* magnesium yttrium platinum silicide Mg3Y3PtSi2 in #189, neutral yttrium-on-magnesium antisite defect, supercell size: 27 atoms, reference: pure elements: r²SCAN formation energy E_f 0.41 eV
* vanadium boride VB3 in #166, (11-20) surface, slab thickness = 5.8 Å: HSE (remark: doubtful: it includes the strain energy of another functional's geometry) E_surf 3.47 J/m2
* hexagonal ZIS in #164, indium-site mercury (6-fold site), 1/12 substitution: r²SCAN+rVV10 (remark: doubtful: the moment doesn't fit the electron count, so bands are partly filled on this k-mesh) M_tot per cell 0.559 μB, largest single-site spin moment (m_max) 0.080 μB
* W3Se5Te in #8: PET-OMat-S+D3(BJ) (machine-learned potential) bulk modulus B_0 53 GPa
* La4Te3S5 in #3: GAM volume 27.9 Å^3/atom
* titanium iron cobalt antimonide Ti2FeCoSb2 in #160, (11-20) surface, slab thickness = 6.2 Å: GGA-PBEsol mean density of states in a window of roughly ±0.2 eV centred on E_F 0.689 states/eV per atom, spin polarisation near the Fermi level -23.97 %, largest single-site spin moment (m_max) 1.558 μB
* rock-salt TaC in Fm-3m, In substituting for Ta, 1 in 27: PET-OMat-S (machine-learned potential) substitutional energy 5.14 eV
* cesium lithium iron chloride Cs2LiFeCl6 in #225: r²SCAN (remark: not the ground state) volume 26.1 Å^3/atom
* Ag6InSn in P-6m2, Sb substituting for Sn, 1 in 6: r²SCAN substitutional energy 0.18 eV
* Cs2MoBr6 in Fm-3m, In substituting for Mo, 1 in 4: r²SCAN unit cell dimension a 10.86 Å, mean dopant–neighbour distance over the 6 closest atoms 2.705 Å, volumetric strain based on volume per atom 1.262 %
* intermetallic LaPd2Ga2 in #129: r²SCAN calculated energy band gap 0.00 eV
* In2Al3As5 in Cm, neutral In-on-Al antisite (site 3 of 3), 30-atom cell: r²SCAN mean outward displacement of first-shell atoms from the defect site 0.143 Å, maximum host-atom displacement 0.145 Å
* intermetallic NdFe4Al8 in #139, neutral aluminum-site vacancy (14-fold site), supercell size: 26 atoms, reference: pure elements: GGA-PBEsol formation energy E_f 2.61 eV
* Zr2BTe in #194, neutral zirconium-site vacancy, supercell size: 32 atoms, reference: pure elements: PET-OMat-S (machine-learned potential) formation energy E_f 4.93 eV
* C15 ZrMo2: rVV10 mean density of states in a window of roughly ±0.4 eV centred on E_F 0.640 states/eV per atom
* Ge11Si in #5, germanium-site tin (site 4 of 8), 1/33 substitution: HSE calculated maximum bandgap in the neighbourhood of the Fermi energy 0.731 eV, calculated energy gap between occupied and unoccupied states 0.731 eV
* intermetallic V7Pt (100) surface in #139, slab thickness = 6.3 Å: GGA-PBEsol E_surf 2.95 J/m2
* intermetallic Ba2Cu4Zn5 (100) surface in #12, slab thickness = 5.1 Å: r²SCAN workfunction 2.12 eV
* intermetallic K3NaZn2Sn2 in #6, potassium-site cesium (site 3 of 3), 1/12 substitution: revM11 calculated maximum bandgap in the neighbourhood of the Fermi energy 4.538 eV, calculated energy gap between occupied and unoccupied states 4.538 eV
* BaCF in #12: r²SCAN formation energy from the elements -2.17 eV/atom
* YGa6 in P4/nbm, (101) surface, 9.2 Å film: HISS mean density of states in a window of roughly ±0.2 eV centred on E_F 0.279 states/eV per atom
* NiPtO3 in R-3, (11-20) surface, 10.3 Å film: HISS (remark: not the ground state; doubtful) ionization potential (IP) 7.27 eV
* cobalt gallium boride Co21Ga2B6 in #225, cobalt-site nickel (next to 2 B), 1/21 substitution: GGA-PBEsol unit cell dimension a 10.32 Å, mean dopant–neighbour distance over the 2 closest atoms 2.068 Å, volumetric strain based on volume per atom 0.039 %
* Sc5CuSe6S2 in #160: r²SCAN volume 23.5 Å^3/atom